Computed values

formula & case & theory & remark & result \\
\hline
Ga-Zn-O in the amorphous phase (Ga:Zn at. ratio 1:2) & Zn atom (bonded to 4 O; 3.36 Å from the defect) at interstitial H (charge -1; as H on metal; nearest metals Ga at 1.7 Å, Zn at 1.7 Å, Ga at 2.6 Å, Zn at 2.9 Å and Zn at 3.3 Å) & r2SCAN & such values missed their lab check; a learned potential made the glass; usually not the lowest form at this charge & ⁶⁷Zn quadrupole coupling constant (C_Q) 14.8 MHz; EFG asymmetry parameter η 0.73 \\
amorphous phase of In-Ga-Zn-O with 1:4:1 cation stoichiometry & Zn atom (bonded to 4 O; 3.91 Å from the defect) at an O vacancy holding two H (charge +2; as one H on metal and a hydroxyl; the missing O was bonded to 1 In, 1 Ga and 2 Zn; nearest metals Zn at 1.9 Å, Zn at 2.0 Å, Ga at 2.2 Å, In at 2.4 Å and Ga at 3.5 Å) & HSE06 on r2SCAN geometries & such values missed their lab check; a learned potential made the glass; the structure isn't a minimum in HSE06 & ⁶⁷Zn quadrupole coupling constant (C_Q) -27.6 MHz \\
In-Zn-O in the amorphous phase (In:Zn at. ratio 2:1) & Zn atom (neighbours O at 1.88, 1.91 and 2.01 Å; H at 1.93 Å; nearest metal In at 3.14 Å; 1.93 Å from the defect) at an O vacancy holding one H (charge +1; as H on metal; the missing O was bonded to 3 In and 1 Zn; nearest metals Zn at 2.0 Å, In at 2.1 Å, In at 2.2 Å, In at 2.8 Å and In at 3.5 Å) & HSE06 on r2SCAN geometries & such values missed their lab check; a learned potential made the glass; the sign means little, as η is near 1 & ⁶⁷Zn quadrupole coupling constant (C_Q) 34.7 MHz; EFG asymmetry parameter η 0.99 \\
amorphous phase of In-Ga-Zn-O with 2:1:1 cation stoichiometry & Zn atom (bonded to 4 O; 3.49 Å from the defect) at an O vacancy holding one H (charge -1; as H on metal; the missing O was bonded to 1 In and 2 Ga; nearest metals Ga at 1.9 Å, Ga at 2.0 Å, In at 2.3 Å, In at 3.0 Å and Zn at 3.5 Å) & LAK on r2SCAN geometries & such values missed their lab check; a learned potential made the glass; it may ionize in a larger cell; metals trap two of the electrons, and in HSE06 such forms are almost never as stable as charge +1 & ⁶⁷Zn quadrupole coupling constant (C_Q) 35.8 MHz \\